Calculations on FeRuIr (space group P2/m) with r2SCAN yield a volumetric mass density of 14.41 g cm⁻³, a cohesive energy of 6.10 eV per atom and a D(EF) of 0.63 per eV per atom.
With r2SCAN+rVV10, we obtain for BaCdOSe (space group P63mc) a volumetric mass density of 5.73 g cm⁻³, an E_compound − E_competing phases of -36 meV per atom and a cohesive energy of 4.17 eV per atom.